CsAcF₄ [P4/mmm] by PBEsol → volume per atom 21 Å³/atom
KRbLaYTe₂S₂ [P2/m] by EV93 → CBM effective mass 0.55 mₑ
Cs₄AuCuAs₂ [C2/m] by r²SCAN+D3(BJ)-ATM → formation enthalpy -0.5 eV/atom
CdI2-type hafnium ditelluride, at 1.5 GPa by rev-vdW-DF2 (remark: without LO-TO splitting) → top zone-centre optical mode 187 cm-1
InAlN2 [R-3m], +0.8% biaxial strain in the (11-20) plane by HSE06 → theoretical lowest direct bandgap 3.400 eV; vs expt.: Al0.5In0.5N (alloy, wurtzite, P63mc): optical gap = 2.56 eV (film, sputtered on sapphire, degenerate n-type 10^20-10^21 cm-3, Burstein-Moss shifted)
CdGeTeO₆ [P312] by MACE-MPA-0 (machine-learned potential) → formation enthalpy -1.5 eV/atom
Cd7S5Te2 [R3m] by Stillinger-Weber (force field) → arithmetic mean of the Voigt and Reuss shear moduli 31.70 GPa, isotropic Young's modulus in the Voigt–Reuss–Hill (VRH) scheme 79.76 GPa, C11 97.85 GPa, C12 33.62 GPa, C13 31.46 GPa, C33 105.6 GPa
orthorhombic copper germanium selenide, (010) plane strained biaxially by +1%, remaining dimensions unchanged by r2SCAN → DOS within ~0.2 eV of EF 0.141 states/eV per atom, energy difference ΔE with respect to the unstrained lattice 2.099 meV/atom, average in-plane normal stress (+ tensile, − compressive) 1.516 GPa
Ti₂NiGa [P4/mmm] by WC → DOS within ~0.2 eV of EF 0.996 states/eV per atom, average vF 2.510 10⁵ m/s
Na₂N₃Br [P4/mbm] by HSE06 → theoretical lowest direct bandgap 4.244 eV
KSi [P3m1] by rev-vdW-DF2 → formation enthalpy 0.0 eV/atom
Mg₄Se₃Te [Cm] by r2SCAN (remark: doubtful) → direction-averaged hole mass mh (harmonic mean) 0.714 mₑ
Fe₃Al₂Si [P3̄m1] by r2SCAN → incompressibility 172 GPa
Ba₂HFCl₂ [P4̄m2], keeping the Sr₂HFCl₂ lattice by SevenNet-l3i5+D3(BJ) (machine-learned potential) → frequency of the lowest Γ-point optical mode (negative values denote imaginary frequencies) 75.01 cm-1
HfTiTe₄ [P2/m], at 1.5 GPa by r²SCAN+rVV10 → volume per atom 28 Å³/atom
NbIrSi [F4̄3m] by PET-MAD-S 1.6 (machine-learned potential) → formation enthalpy -0.8 eV/atom